[r²SCAN+rVV10] potassium cerium titanium selenide K3Ce2TiSe6 (space group C2/m, no. 12): minimum Ti–Se interatomic distance = 2.68 Å, minimum Ce–Se interatomic distance = 2.96 Å, minimum K–Se interatomic distance = 3.22 Å
[r²SCAN+U+rVV10] Mn3GeBr8 (space group R-3m, no. 166): G-modulus = 11.2 GPa, E = 28.5 GPa, Poisson ratio (ν) = 0.28, crystallographic density Dx = 4.40 g cm⁻³, bulk modulus B = 19.3 GPa, elastic anisotropy index Aᵁ = 2.0